Simulation summary

Sr$_2$Rh$_3$Ga$_5$ (No. 72) was studied in r²SCAN, where its lightness in the CIE L*a*b* color space equals 79, its color coordinate a* equals 0.00, its CIELAB b* equals 6 and its CIE 1976 a,b chroma equals 6.

Fe$_4$Pt$_5$ (No. 139) was studied in r²SCAN, where its lightness in the CIE L*a*b* color space equals 84, its color coordinate a* equals 1, its CIELAB b* equals 1 and its CIE 1976 a,b chroma equals 2.

Within r²SCAN, SrY$_4$S$_5$ (No. 12) is found to have a lightness in the CIE L*a*b* color space of 84, a color coordinate a* of -4, a CIELAB b* of 48 and a CIE 1976 a,b chroma of 48.

Within r²SCAN+rVV10, Ca2CuSb2 (Cmc21) is found to have a lightness in the CIE L*a*b* color space of 60, a color coordinate a* of -3, a CIELAB b* of -13 and a CIE 1976 a,b chroma of 14.